Simulation summary

ZnAl2O4 spinel in Fd-3m, +1% uniaxial strain along [110] / DFT-r2SCAN / strain energy: 0.824 meV/atom / axial stress under uniaxial loading (tensile positive): 2.976 GPa
rhombohedral TiSn2S3Se3 in R3, No. 146, under uniaxial strain of +1% in the [11-20] direction / r2SCAN+D3(BJ) / strain energy: 0.678 meV/atom / axial stress under uniaxial loading (tensile positive): 0.977 GPa
hexagonal magnesium zinc selenide (MgZnSe2) in P-6m2, No. 187, under uniaxial strain of +2% in the [0001] direction / DFT-PBEsol / strain energy: 1.549 meV/atom / axial stress under uniaxial loading (tensile positive): 1.096 GPa
rhombohedral LaAlO3 in R-3c, +3.6% shear strain between [1-100] and [11-20] / CHGNet 0.3.0 (machine-learned potential) / strain energy: 3.576 meV/atom / τ: 3.111 GPa
hawleyite (CdS), under uniaxial strain of +3% in the [110] direction / PET-OMat-S (machine-learned potential) / strain energy: 3.660 meV/atom / axial stress under uniaxial loading (tensile positive): 1.485 GPa
C49 HfGe2, under uniaxial strain of +3% in the [100] direction / PET-OMAD-S (machine-learned potential) / strain energy: 6.276 meV/atom / axial stress under uniaxial loading (tensile positive): 3.904 GPa
ScBiO3 in Cc, +1.5% uniaxial strain along [001] / DFT-PBEsol / strain energy: 1.558 meV/atom / axial stress under uniaxial loading (tensile positive): 2.645 GPa
rhombohedral LaHgSbS in R-3m, No. 166, biaxially strained by -1.2% in the (0001) plane / PET-OMat-S+D3(BJ) (machine-learned potential) / strain energy: 2.923 meV/atom / mean biaxial stress (tension positive): -1.419 GPa
CdHgS2 in Pna21, +1.5% biaxial strain in the (001) plane, other dimensions held / PET-OMat-S (machine-learned potential) / strain energy: 4.244 meV/atom / mean biaxial stress (tension positive): 1.653 GPa
monoclinic indium tantalum niobium oxide (In2TaNbO8) in P2, No. 3, biaxially strained by -1.2% in the (010) plane / DFT-PBEsol / strain energy: 3.232 meV/atom / mean biaxial stress (tension positive): -3.380 GPa
rhombohedral indium gallium zinc oxide (InGaZnO4) in R3m, No. 160, biaxially strained by -3% in the (11-20) plane / PET-OMat-S (machine-learned potential) / strain energy: 15.09 meV/atom / mean biaxial stress (tension positive): -6.479 GPa
tetragonal indium gallium nitride (In4GaN5) in I4/m, No. 87, under uniaxial strain of -1.6% in the [100] direction / GFN1-xTB (tight binding) / strain energy: 2.526 meV/atom / axial stress under uniaxial loading (tensile positive): -3.500 GPa
B5N3As2 in Cm, +1% biaxial strain in the (001) plane / DFT-r2SCAN / strain energy: 2.550 meV/atom / mean biaxial stress (tension positive): 4.957 GPa
orthorhombic CdHg3STe3 in Amm2, No. 38, biaxially strained by +1% in the (001) plane / MACE-MPA-0 (machine-learned potential) / strain energy: 0.761 meV/atom / mean biaxial stress (tension positive): 0.356 GPa
trigonal Ca2Au2AsSb in P3m1, No. 156, biaxially strained by +3% in the (0001) plane / MACE-MPA-0 (machine-learned potential) / strain energy: 15.98 meV/atom / mean biaxial stress (tension positive): 3.269 GPa
monoclinic tantalum tungsten silicide (TaW3Si8) in C2/m, No. 12, applied [001]–[010] shear of +1.2% / PET-OMAD-S (machine-learned potential) / strain energy: 0.970 meV/atom / τ: 1.860 GPa
monoclinic hafnium zirconium nitride (HfZrN2) in C2/m, No. 12, biaxially strained by +1% in the (001) plane / PET-OMAD-S (machine-learned potential) / strain energy: 3.210 meV/atom / mean biaxial stress (tension positive): 4.343 GPa
Pb2CdSnSe2S2 in Pm, +1.6% biaxial strain in the (100) plane / MACE-MPA-0 (machine-learned potential) / strain energy: 1.656 meV/atom / mean biaxial stress (tension positive): 0.515 GPa
tetragonal intermetallic Mn3Pt in P-4m2, No. 115, under uniaxial strain of +1.6% in the [100] direction / SevenNet-0 (machine-learned potential) (remark: doubtful) / strain energy: 1.038 meV/atom / axial stress under uniaxial loading (tensile positive): 1.699 GPa
rhombohedral calcium palladium oxide (CaPd4O8) in R-3m, No. 166, biaxially strained by -1.5% in the (0001) plane / DFT-PBEsol / strain energy: 4.379 meV/atom / mean biaxial stress (tension positive): -3.417 GPa
rhombohedral As, biaxially strained by +2.4% in the (0001) plane, cell otherwise fixed / rev-vdW-DF2 / strain energy: 12.55 meV/atom / mean biaxial stress (tension positive): 3.752 GPa
trigonal SnGe4Si7 in P3m1, No. 156, biaxially strained by +3% in the (0001) plane / vdW-DF2 / strain energy: 17.02 meV/atom / mean biaxial stress (tension positive): 3.659 GPa
orthorhombic Li3NbS2Se2 in Cmm2, No. 35, biaxially strained by +0.8% in the (100) plane / DFT-PBEsol / strain energy: 0.131 meV/atom / mean biaxial stress (tension positive): 0.160 GPa
Bi-IV, under uniaxial strain of -3% in the [010] direction / DFT-PBEsol (remark: doubtful) / strain energy: 4.274 meV/atom
C3Si7 in Cm, +1.6% biaxial strain in the (001) plane / PET-OMat-S (machine-learned potential) / strain energy: 5.356 meV/atom / mean biaxial stress (tension positive): 3.916 GPa
cubic intermetallic HfFe2Al in Fm-3m, No. 225, under uniaxial strain of -2% in the [110] direction / SevenNet-0 (machine-learned potential) / strain energy: 3.004 meV/atom / axial stress under uniaxial loading (tensile positive): -3.385 GPa
tetragonal tantalum arsenide (TaAs) in I41md, No. 109, +2% strain along [100], no Poisson relaxation / HISS / strain energy: 7.030 meV/atom / axial stress under uniaxial loading (tensile positive): 6.567 GPa
orthorhombic intermetallic HfZrNi2Au in Cmmm, No. 65, biaxially strained by +2% in the (001) plane / PET-OMat-S (machine-learned potential) / strain energy: 6.603 meV/atom / mean biaxial stress (tension positive): 3.386 GPa
triclinic C4H20B4Cl2N2O6 in P-1, No. 2, under uniaxial strain of +2.4% in the [010] direction / rVV10 / strain energy: 0.389 meV/atom / axial stress under uniaxial loading (tensile positive): 0.565 GPa
Ba2Ga3Al4Ge in P-4m2, +4.5% biaxial strain in the (001) plane / HSE03 (remark: doubtful) / strain energy: 28.36 meV/atom
cyclohexasulfur (S), biaxially strained by +0.75% in the (0001) plane / PET-OMAD-S+D3(BJ) (machine-learned potential) (remark: doubtful: it relaxed to a cell whose proportions differ from the given one's by over 8%) / strain energy: 0.350 meV/atom / mean biaxial stress (tension positive): 0.380 GPa
trigonal chromium titanium niobium nitride (CrTiNbN3) in P3m1, No. 156, biaxially strained by +2.25% in the (10-10) plane, cell otherwise fixed / SevenNet-0 (machine-learned potential) / strain energy: 11.63 meV/atom / mean biaxial stress (tension positive): 8.438 GPa